Calculated properties

Ga4B3As7 (R3m) | PET-OMAD-S+D3(BJ) (machine-learned potential) | arithmetic mean of the Voigt and Reuss shear moduli: 50.33 GPa | polycrystalline Young's modulus (Hill): 126.6 GPa | elastic constant C11: 150.9 GPa | elastic constant C12: 48.18 GPa | elastic constant C13: 48.22 GPa | elastic constant C33: 200.0 GPa
Fr3HI2 (P-3m1) | PET-MAD-S 1.6+D3(BJ) (machine-learned potential) | arithmetic mean of the Voigt and Reuss shear moduli: 4.45 GPa | polycrystalline Young's modulus (Hill): 11.24 GPa | elastic constant C11: 12.75 GPa | elastic constant C12: 5.31 GPa | elastic constant C13: 4.93 GPa | elastic constant C33: 14.99 GPa
Hf2CS MAX phase | PET-MAD-S 1.6 (machine-learned potential) | arithmetic mean of the Voigt and Reuss shear moduli: 127.6 GPa | polycrystalline Young's modulus (Hill): 304.6 GPa | elastic constant C11: 323.8 GPa | elastic constant C12: 79.90 GPa | elastic constant C13: 90.13 GPa | elastic constant C33: 321.8 GPa
BiOF (R-3m) | DFT-r2SCAN | arithmetic mean of the Voigt and Reuss shear moduli: 36.11 GPa | polycrystalline Young's modulus (Hill): 94.08 GPa | elastic constant C11: 150.0 GPa | elastic constant C12: 63.58 GPa | elastic constant C13: 50.97 GPa
MgSbF5 (P-1), on the lattice of MgAuF5 | PET-MAD-S 1.6 (machine-learned potential) | arithmetic mean of the Voigt and Reuss shear moduli: 18.08 GPa | polycrystalline Young's modulus (Hill): 46.78 GPa | Poisson's ratio νH in the Hill approximation: 0.294 | longitudinal sound speed in the polycrystalline material: 3.844 km/s | aggregate shear-wave velocity VS: 2.076 km/s | ΘD (elastic): 288.8 K
Ti7Ni6 (R-3m) | MEAM (force field) | arithmetic mean of the Voigt and Reuss shear moduli: 55.80 GPa | polycrystalline Young's modulus (Hill): 148.2 GPa | elastic constant C11: 253.8 GPa | elastic constant C12: 116.2 GPa | elastic constant C13: 84.34 GPa | elastic constant C33: 223.7 GPa
BiI2 (bismuth iodide) (C2/m) | PBEsol+D3 | arithmetic mean of the Voigt and Reuss shear moduli: 11.86 GPa | polycrystalline Young's modulus (Hill): 30.78 GPa | Poisson's ratio νH in the Hill approximation: 0.298
AlPd2Cu intermetallic (P4/mmm) | EAM (force field) (remark: doubtful: it relaxed to a cell whose proportions differ from the given one's by over 8%) | arithmetic mean of the Voigt and Reuss shear moduli: 43.02 GPa | polycrystalline Young's modulus (Hill): 117.0 GPa | elastic constant C11: 176.7 GPa | elastic constant C12: 127.0 GPa | elastic constant C13: 119.4 GPa | elastic constant C33: 163.7 GPa
zinc-blende CdSe (F-43m) | r2SCAN+D3(BJ) | arithmetic mean of the Voigt and Reuss shear moduli: 14.78 GPa | polycrystalline Young's modulus (Hill): 40.65 GPa | ΔE relative to the NiAs-type structure: -103.7 meV/atom | Poisson's ratio νH in the Hill approximation: 0.376 | longitudinal sound speed in the polycrystalline material: 3.643 km/s; vs experiment: CdSe (F-43m): Young's modulus = 53 GPa (film, on GaSb (211)B substrate, nanoindentation); CdSe (P63mc): shear modulus = 15 GPa (polycrystal, 298 K), Poisson's ratio = 0.37, longitudinal speed of sound = 3.63 km/s
Co3Zn2Si (P-3m1) | PET-OMat-S (machine-learned potential) | arithmetic mean of the Voigt and Reuss shear moduli: 85.61 GPa | polycrystalline Young's modulus (Hill): 222.5 GPa | elastic constant C11: 320.2 GPa | elastic constant C12: 138.4 GPa | elastic constant C13: 102.5 GPa | elastic constant C33: 339.8 GPa
Al2Ga2PAs3 (F-43m) | DFT-PBEsol | arithmetic mean of the Voigt and Reuss shear moduli: 42.89 GPa | polycrystalline Young's modulus (Hill): 107.9 GPa | elastic constant C11: 113.7 GPa | elastic constant C12: 54.75 GPa | elastic constant C44: 55.15 GPa
Pt2ZnAl2 intermetallic (P-3m1), at 8 GPa | PET-MAD-S 1.6 (machine-learned potential) | arithmetic mean of the Voigt and Reuss shear moduli: 70.34 GPa | polycrystalline Young's modulus (Hill): 186.4 GPa | elastic constant C11: 259.2 GPa | elastic constant C12: 139.4 GPa | elastic constant C13: 124.2 GPa | elastic constant C33: 304.9 GPa